First-principles data

Task: estimate the PBEsol ΔSCF on r2SCAN+rVV10 geometries result for a surface Al atom (bonded to 6 Al, and to Cl and Ti of the adsorbate; 0.3 Å above the adsorbate-free surface's top heavy atom) beside the adsorbed product of the step TiCl4 → TiCl3* + Cl* on bare (111)-oriented aluminum surface (coverage 0.91 × 10¹⁴ cm⁻²) (remark: its lab check passed, but had no case like this; the product may have lower forms).
Answer: Al 2p3/2 binding energy (referenced to the Fermi level, calibrated to one measured line) 73.13 eV and Al 2p3/2 binding energy shift relative to the substrate peak 0.48 eV

Q: What does HSE06 ΔSCF on r2SCAN+rVV10 geometries give for a surface Al atom (bonded to 3 O, and to N of the adsorbate; 0.4 Å above the adsorbate-free surface's top heavy atom; Al-O 1.72 to 1.73 Å, Al-adsorbate N 1.99 Å) beside intact adsorbed Ta(NMe2)5 on pristine α-Al2O3(0001) (coverage 0.73 × 10¹⁴ cm⁻²) (remark: its lab check passed, but had no case like this; partly dissociated, with a bond stretched by over 18%; its calibration, in a metal, may not carry over; at best metastable, as a reacted form is lower)?
A: The Al 2p3/2 BE (vs. E_vac of the adsorbate-free surface, one-point calibration to experiment) is 77.96 eV.